Calculated properties

At the r2SCAN level, interstitial Cl in Hf (P63/mmc) (most stable site, Cl next to 6 Hf) shows a d_min(Cl-Hf) of 2.43 Å and a distance from Cl to the nearest ideal Hf lattice site of 2.23 Å.